Simulation summary

Compound, Symmetry, Theory, Formation energy from the elements [eV/atom], experiment
BN, P-62c, r²SCAN+D4, -1.4, "BN (hexagonal, P63/mmc): formation enthalpy -254.4 kJ/mol (298 K)"